Computed values

- monoclinic HfZrTi2O8 (space group P2): SevenNet-0 (machine-learned potential) energy of mixing from ZrTiO4 and HfTiO4 in the P2/c structure 5.431 meV/atom